LaY3Cr4O12 (Pm) by r2SCAN+U → elastic modulus c46 -1.9 GPa
CuAgF₃ (P1̄, no. 2) by r²SCAN → elastic modulus c11 98.7 GPa, elastic modulus c12 67.1 GPa, elastic modulus c13 56.1 GPa, elastic modulus c22 108 GPa, elastic modulus c23 67.3 GPa, elastic modulus c33 94.5 GPa
IrNiLa (Imma, no. 74) by r²SCAN → elastic modulus c11 194 GPa, elastic modulus c12 113 GPa, elastic modulus c13 135 GPa, elastic modulus c22 230 GPa, elastic modulus c23 116 GPa, elastic modulus c33 184 GPa
ordered Ba₀.₅Ca₁.₅Ni (C2/m, no. 12) by r2SCAN+rVV10 → elastic modulus c11 32.6 GPa, elastic modulus c12 10.0 GPa, elastic modulus c13 11.6 GPa, elastic modulus c22 46.0 GPa, elastic modulus c23 10.8 GPa, elastic modulus c33 32.2 GPa
Sn₄AgFe (I4/mcm, no. 140) by r²SCAN → elastic modulus c11 120 GPa, elastic modulus c12 30.9 GPa, elastic modulus c13 40.1 GPa, elastic modulus c33 108 GPa, elastic modulus c44 13.3 GPa, elastic modulus c66 36.3 GPa
YNi5Al7 (Imm2) by r²SCAN → elastic modulus c11 277 GPa, elastic modulus c12 75.3 GPa, elastic modulus c13 59.9 GPa, elastic modulus c22 294 GPa, elastic modulus c23 57.2 GPa, elastic modulus c33 315 GPa
AuPd₆Sc (P4/mmm, no. 123) by r²SCAN → elastic modulus c11 271 GPa, elastic modulus c12 90.6 GPa, elastic modulus c13 145 GPa, elastic modulus c33 208 GPa, elastic modulus c44 73.6 GPa, elastic modulus c66 22.0 GPa
PtSbTe (Pmn2₁, no. 31) by r2SCAN+rVV10 → elastic modulus c44 38.5 GPa, elastic modulus c55 26.9 GPa, elastic modulus c66 18.4 GPa
C4H14Br2N2 (P21/c) by r2SCAN+rVV10 → elastic modulus c44 7.2 GPa, elastic modulus c55 6.1 GPa, elastic modulus c66 5.4 GPa, elastic modulus c15 -0.6 GPa, elastic modulus c25 -2.3 GPa, elastic modulus c35 -2.2 GPa
ordered LaSe₀.₂₅S₀.₇₅ (Cmmm, no. 65) by r2SCAN+rVV10 → elastic modulus c11 135 GPa, elastic modulus c12 23.9 GPa, elastic modulus c13 90.7 GPa, elastic modulus c22 203 GPa, elastic modulus c23 24.6 GPa, elastic modulus c33 135 GPa
C₂₂H₃₀N₄O₆ (P1̄, no. 2) by r2SCAN+rVV10 → elastic modulus c45 -0.9 GPa, elastic modulus c46 -3.0 GPa, elastic modulus c56 1.8 GPa
Sr2(SeO4)F2 (C2/c) by r²SCAN → elastic modulus c44 39.7 GPa, elastic modulus c55 23.3 GPa, elastic modulus c66 26.1 GPa, elastic modulus c15 -17.7 GPa, elastic modulus c25 10.6 GPa, elastic modulus c35 11.6 GPa